Computed values

When an atomic F adlayer on Si-terminated hexagonal MoSi$_2$(10$\bar{1}$1) (1.07 nm² surface supercell) is calculated with rev-vdW-DF2 (remark: not checked against measurements; the surface itself rearranges; at best metastable in rev-vdW-DF2; may be far too high, as forms that rebuild the surface were set aside), the E$_{form}$ per adsorbate (mean, 15.0 nm⁻², F$_2$(g) reference) is -3.92 eV, the E$_{form}$ per adsorbate (mean, 16.9 nm⁻², F$_2$(g) reference) is -3.86 eV and the E$_{form}$ per adsorbate (mean, 19.7 nm⁻², F$_2$(g) reference) is -3.78 eV.
We ran r2SCAN+rVV10//rev-vdW-DF2 on SiH(ads) on NiSi(111), mixed Ni–Si termination (1.16 nm² surface supercell) (remark: not checked against measurements; lies above a mixture of thinner and denser layers in rev-vdW-DF2) and found that its mean reaction energy per adsorbate for forming the adlayer from SiH$_4$(g) and H$_2$(g), at 3.5 nm⁻² is -0.88 eV and its mean reaction energy per adsorbate for forming the adlayer from SiH$_4$(g) and H$_2$(g), at 5.2 nm⁻² is -0.64 eV.
When an adlayer of atomic I on Si-terminated C49-TiSi2(021) (axes a < c < b) (1.36 nm² cell) is calculated with RPBE//rev-vdW-DF2 (remark: not checked against measurements), the E$_{form}$ per adsorbate (mean, 0.7 nm⁻², I2(g) reference) is -1.20 eV, the E$_{form}$ per adsorbate (mean, 1.5 nm⁻², I2(g) reference) is -1.20 eV, the E$_{form}$ per adsorbate (mean, 2.2 nm⁻², I2(g) reference) is -1.15 eV, the E$_{form}$ per adsorbate (mean, 2.9 nm⁻², I2(g) reference) is -1.05 eV, the E$_{form}$ per adsorbate (mean, 3.7 nm⁻², I2(g) reference) is -1.04 eV and the E$_{form}$ per adsorbate (mean, 5.9 nm⁻², I2(g) reference) is -0.94 eV.
When adsorbed layer of H atoms on Ru(10$\bar{1}$1) (0.93 nm² surface supercell) is calculated with rev-vdW-DF2, the E$_{form}$ per adsorbate (mean, 1.1 nm⁻², H$_2$(g) reference) is -0.67 eV, the E$_{form}$ per adsorbate (mean, 4.3 nm⁻², H$_2$(g) reference) is -0.66 eV, the E$_{form}$ per adsorbate (mean, 7.6 nm⁻², H$_2$(g) reference) is -0.63 eV, the E$_{form}$ per adsorbate (mean, 9.7 nm⁻², H$_2$(g) reference) is -0.62 eV, the E$_{form}$ per adsorbate (mean, 11.9 nm⁻², H$_2$(g) reference) is -0.60 eV and the E$_{form}$ per adsorbate (mean, 15.1 nm⁻², H$_2$(g) reference) is -0.57 eV.